Calculated properties

| compound | symmetry | case | theory | remark | substitution energy [eV] |
|---|---|---|---|---|---|
| trigonal CdS$_{3}$TeZn$_{3}$ | P3m1, no. 156 | copper replacing cadmium ($\mathrm{Cu_{Cd}}$) (next to 1 S and 3 Te), sublattice concentration 1/6 | r²SCAN+SOC | doubtful: it includes the strain energy of another functional's geometry | -0.1 |
| AlB2-type B$_{2}$Mg | P6/mmm, no. 191 | beryllium replacing magnesium ($\mathrm{Be_{Mg}}$), sublattice concentration 1/24 | r2SCAN | - | 1.2 |
| A15 SnTa$_{3}$ | - | tungsten replacing tin ($\mathrm{W_{Sn}}$), sublattice concentration 1/8 | GAM | doubtful: it includes the strain energy of another functional's geometry | 0.2 |
| orthorhombic CuPdSn$_{4}$ | Fmmm, no. 69 | cadmium replacing copper ($\mathrm{Cd_{Cu}}$), sublattice concentration 1/4 | optPBE-vdW | doubtful: it includes the strain energy of another functional's geometry | -0.1 |
| monoclinic Bi$_{2}$RhY | C2/m, no. 12 | gold replacing rhodium ($\mathrm{Au_{Rh}}$), sublattice concentration 1/8 | PET-OMat-S (machine-learned potential) | - | 0.4 |
| HfZr3Bi4 | Pmmn | Na substituting for Hf, 1 in 4 | MACE-MPA-0 (machine-learned potential) | - | 0.7 |
| orthorhombic AgAu$_{2}$Pd$_{5}$ | Pbam, no. 55 | cadmium replacing silver ($\mathrm{Cd_{Ag}}$), sublattice concentration 1/4 | optB88-vdW | doubtful: it includes the strain energy of another functional's geometry | -0.9 |
| orthorhombic AlCu$_{2}$InO$_{4}$ | Pmma, no. 51 | magnesium replacing copper ($\mathrm{Mg_{Cu}}$) (site 1 of 2), sublattice concentration 1/8 | mBEEF | doubtful: it includes the strain energy of another functional's geometry | -1.0 |
| monoclinic Se$_{3}$Te$_{3}$TiZr$_{2}$ | Cm, no. 8 | bromine replacing selenium ($\mathrm{Br_{Se}}$) (next to 3 Zr), sublattice concentration 1/9 | r²SCAN+D3(BJ) | - | -0.2 |
| Sr2SnF8 | C2/m | Sb substituting for Sn, 1 in 4 | PBEsol | doubtful: two programs disagree under PBEsol | 2.0 |
| tetragonal AgCRuSc$_{2}$ | P4/mmm, no. 123 | boron replacing carbon ($\mathrm{B_{C}}$), sublattice concentration 1/6 | PBEsol | - | 1.0 |
| CsCl-type AlRh | - | lithium replacing rhodium ($\mathrm{Li_{Rh}}$), sublattice concentration 1/32 | r2SCAN | doubtful | 1.7 |
| cubic FeInRh$_{2}$ | Fm$\bar{3}$m, no. 225 | copper replacing rhodium ($\mathrm{Cu_{Rh}}$), sublattice concentration 1/16 | r²SCAN+rVV10 | doubtful: it includes the strain energy of another functional's geometry | 1.1 |
| monoclinic AgAuO$_{4}$Sr$_{2}$ | C2/m, no. 12 | sodium replacing strontium ($\mathrm{Na_{Sr}}$), sublattice concentration 1/6 | optB88-vdW | doubtful: it includes the strain energy of another functional's geometry | 4.0 |
| tetragonal AgC$_{2}$Rb | P4/mmm, no. 123 | strontium replacing rubidium ($\mathrm{Sr_{Rb}}$), sublattice concentration 1/8 | PET-MAD-S 1.6 (machine-learned potential) | - | -1.6 |
| tetragonal NNbO$_{2}$Sr | P4mm, no. 99 | yttrium replacing strontium ($\mathrm{Y_{Sr}}$), sublattice concentration 1/8 | PET-OMAD-S (machine-learned potential) | - | -0.3 |
| trigonal Al$_{4}$Ga$_{2}$N$_{3}$P$_{3}$ | P3m1, no. 156 | indium replacing gallium ($\mathrm{In_{Ga}}$) (4-fold site), sublattice concentration 1/8 | WC | doubtful: it includes the strain energy of another functional's geometry | 1.2 |
| AgCu2 | Cm | Co substituting for Cu (site 3 of 6), 1 in 24 | PBEsol | - | 0.9 |
| triclinic Pb$_{4}$S$_{3}$Se$_{3}$Sn$_{2}$ | P1, no. 1 | bismuth replacing tin ($\mathrm{Bi_{Sn}}$) (next to 2 S and 4 Se), sublattice concentration 1/4 | PBEsol | - | 0.6 |
| monoclinic Cd$_{3}$Mg$_{3}$S$_{4}$Te$_{2}$ | Cm, no. 8 | zinc replacing magnesium ($\mathrm{Zn_{Mg}}$) (site 1 of 3), sublattice concentration 1/9 | HSE06 | - | 1.3 |
| monoclinic AlIn$_{3}$P$_{3}$Sb | Pm, no. 6 | bismuth replacing antimony ($\mathrm{Bi_{Sb}}$), sublattice concentration 1/4 | OFR2 | doubtful: it includes the strain energy of another functional's geometry | 0.6 |
| skippenite (Bi2Se2Te) | R-3m | I substituting for Se, 1 in 14 | PET-OMAD-S+D3(BJ) (machine-learned potential) | - | -0.3 |
| monoclinic Al$_{2}$CFe$_{2}$La$_{2}$ | C2/m, no. 12 | lutetium replacing lanthanum ($\mathrm{Lu_{La}}$), sublattice concentration 1/8 | r2SCAN | - | 0.0 |
| tetragonal AgPd$_{12}$Sn$_{3}$ | P4/mmm, no. 123 | antimony replacing tin ($\mathrm{Sb_{Sn}}$) (site 1 of 2), sublattice concentration 1/6 | HSE06 | - | 0.2 |